[DFT (PBEsol)] TlSe-type InGaTe2 in I4/mcm, Nb substituting for Ga, 1 in 8 (remark: doubtful: the moment doesn't fit the electron count, so bands are partly filled on this k-mesh): total magnetic moment per cell = 1.055 μ_B, highest spin moment of any atom = 0.630 μ_B
[r2SCAN meta-GGA] Sr2GeSe4 in #40, Bi replacing Se (Bi_{Se}) (3-fold site), 1/16 substitution: total magnetic moment per cell = 1 μ_B, highest spin moment of any atom = 0.313 μ_B
[r²SCAN+rVV10] Sc2In3Ga3N8 in Cm, neutral Sc vacancy (site 2 of 2), 32-atom cell (remark: doubtful: the cell, or its vacuum, may be too small for this result): total magnetic moment per cell = 1 μ_B, highest spin moment of any atom = 0.668 μ_B
[r2SCAN meta-GGA] AgTaCl6 in #148, neutral Ag vacancy defect (Vac_{Ag}), periodic cell with 32 atoms: total magnetic moment per cell = 0.999 μ_B, highest spin moment of any atom = 0.129 μ_B
[r2SCAN meta-GGA] BaSr2MgSi2O8 in #164, Cl replacing O (Cl_{O}) (6-fold site), 1/24 substitution: total magnetic moment per cell = 1 μ_B, highest spin moment of any atom = 0.085 μ_B
[DFT (PBEsol)] CaPd3Ti4O12 in Im-3, V substituting for Ti, 1 in 8: total magnetic moment per cell = 1 μ_B, highest spin moment of any atom = 0.758 μ_B
[HISS] Ba3FeNb2O9 in #164, Ti replacing Nb (Ti_{Nb}), 1/6 substitution: total magnetic moment per cell = 13 μ_B, highest spin moment of any atom = 3.889 μ_B
[DFT (PBEsol)] MgZnAl4O8 in R3m, neutral Al vacancy (4-fold site), 56-atom cell (remark: doubtful: the moment doesn't fit the electron count, so bands are partly filled on this k-mesh): total magnetic moment per cell = 2.409 μ_B, highest spin moment of any atom = 0.170 μ_B
[r²SCAN+rVV10] YMnAlS4 in #74, Sn replacing Al (Sn_{Al}), 1/4 substitution (remark: not the ground state; doubtful: the moment doesn't fit the electron count, so bands are partly filled on this k-mesh): total magnetic moment per cell = 19.35 μ_B, highest spin moment of any atom = 4.448 μ_B
[DFT-LDA] sanmartinite (ZnWO4), Fe replacing Zn (Fe_{Zn}), 1/4 substitution: total magnetic moment per cell = 4 μ_B, highest spin moment of any atom = 3.505 μ_B
[DFT (PBEsol)] NaCl-type SnSe, Co replacing Sn (Co_{Sn}), with 12.5% cobalt (remark: doubtful: the moment doesn't fit the electron count, so bands are partly filled on this k-mesh): total magnetic moment per cell = 2.775 μ_B, highest spin moment of any atom = 1.944 μ_B
[DFT-LDA] YSc5AlN7 in Cm, C substituting for N (site 2 of 7), 1 in 14 (remark: doubtful): total magnetic moment per cell = 0.163 μ_B, highest spin moment of any atom = 0.060 μ_B
[r²SCAN+D3(BJ)] MgTe in #166, Bi replacing Mg (Bi_{Mg}), 1/14 substitution: total magnetic moment per cell = 1 μ_B, highest spin moment of any atom = 0.401 μ_B
[DFT (PBEsol)] KTaO3 in #12, neutral Li at an interstitial site (Li_{i}), periodic cell with 30 atoms: total magnetic moment per cell = 0.997 μ_B
[TPSS] layered LiRhO2, neutral Rh vacancy defect (Vac_{Rh}), periodic cell with 28 atoms: total magnetic moment per cell = 3 μ_B, highest spin moment of any atom = 0.296 μ_B
[r2SCAN meta-GGA] SnTaNbO6 in #8, neutral O vacancy defect (Vac_{O}) (site 4 of 6), periodic cell with 27 atoms: total magnetic moment per cell = 2 μ_B, highest spin moment of any atom = 0.911 μ_B
[SCAN+rVV10] YSc3In3N7 in #8, neutral In vacancy defect (Vac_{In}) (site 1 of 3), periodic cell with 42 atoms (remark: doubtful: the moment doesn't fit the electron count, so bands are partly filled on this k-mesh): total magnetic moment per cell = 2.853 μ_B, highest spin moment of any atom = 0.381 μ_B
[mTASK] rhombohedral Al4C3 in #166, Na replacing Al (Na_{Al}) (1-fold site), with 2.78% sodium (remark: doubtful: the moment doesn't fit the electron count, so bands are partly filled on this k-mesh): total magnetic moment per cell = 1.775 μ_B, highest spin moment of any atom = 0.411 μ_B
[PBEsol+SOC] RbBrCl2 in #194, Se replacing Br (Se_{Br}), 1/8 substitution: total magnetic moment per cell = 1.003 μ_B, highest spin moment of any atom = 0.478 μ_B, magnitude of the largest atomic orbital magnetic moment = 0.437 μ_B
[HSE06 hybrid DFT] VPd3 in #221, Y replacing Pd (Y_{Pd}), 1/24 substitution (remark: doubtful): total magnetic moment per cell = 16.03 μ_B
[rVV10] VS2N3Cl2 in #2, neutral N vacancy defect (Va_{N}) (next to 1 S and 1 V), periodic cell with 32 atoms: total magnetic moment per cell = 1 μ_B, highest spin moment of any atom = 0.803 μ_B
[CAM-B3LYP] MgPb2S2Se in #164, neutral Pb-on-S antisite defect (Pb_{S}), periodic cell with 24 atoms (remark: doubtful: the moment doesn't fit the electron count, so bands are partly filled on this k-mesh): total magnetic moment per cell = 0.986 μ_B, highest spin moment of any atom = 0.225 μ_B
[optB86b-vdW] Li7AuN2 in #65, neutral Li vacancy defect (Vac_{Li}) (12-fold site), periodic cell with 40 atoms: total magnetic moment per cell = 0.996 μ_B, highest spin moment of any atom = 0.309 μ_B
[r2SCAN meta-GGA] Pb4SSe3 in #25, neutral Pb vacancy defect (Vac_{Pb}) (site 1 of 3), periodic cell with 32 atoms (remark: doubtful): total magnetic moment per cell = 0.000 μ_B
[MS0] InAlN2 in #156, neutral N vacancy defect (Vac_{N}) (next to 3 Al and 1 In), periodic cell with 36 atoms (remark: doubtful): total magnetic moment per cell = 0.479 μ_B, highest spin moment of any atom = 0.016 μ_B
[r2SCAN meta-GGA] Na2LaBiTe4 in P2/m, neutral Bi interstitial, 32-atom cell: total magnetic moment per cell = 1 μ_B, highest spin moment of any atom = 0.272 μ_B
[r2SCAN meta-GGA] NaAgTl2F6 in #146, Cd replacing Tl (Cd_{Tl}) (6-fold site), 1/6 substitution: total magnetic moment per cell = 1 μ_B, highest spin moment of any atom = 0.591 μ_B
[mBEEF] Y2InAlN4 in #6, neutral N vacancy defect (Vac_{N}) (site 4 of 4), periodic cell with 32 atoms: total magnetic moment per cell = 1 μ_B, highest spin moment of any atom = 0.119 μ_B
[r²SCAN-L] scheelite-type YVO4 in I41/a, P substituting for O, 1 in 16: total magnetic moment per cell = 1 μ_B, highest spin moment of any atom = 0.327 μ_B
[HSE06 hybrid DFT] CuAlTe2 in I-42d, Re substituting for Cu, 1 in 10: total magnetic moment per cell = 2 μ_B, highest spin moment of any atom = 1.291 μ_B
[DFT (PBEsol)] stannite Cu2HgSnTe4, W replacing Hg (W_{Hg}), 1/4 substitution (remark: doubtful: the cell isn't fully relaxed): total magnetic moment per cell = 0.215 μ_B, highest spin moment of any atom = 0.138 μ_B
[DFT-LDA] Y2ScAlO6 in C2/m, P substituting for O (3-fold site), 1 in 36: total magnetic moment per cell = 1 μ_B, highest spin moment of any atom = 0.688 μ_B